First-principles data

At the r²SCAN level, TiAs2O7 (P21/c) shows a m<sub>e</sub>* of 3.30 m₀.
At the r²SCAN level, CuCsO<sub>2</sub> (No. 63) shows a m<sub>e</sub>* of 2.20 m₀.
According to r²SCAN, GaSe<sub>2</sub>H (No. 33) has a m<sub>e</sub>* of 0.37 m₀.
According to r²SCAN+rVV10, UCu<sub>2</sub>Ba<sub>2</sub>Te<sub>5</sub> (No. 12) has a m<sub>e</sub>* of 2.70 m₀.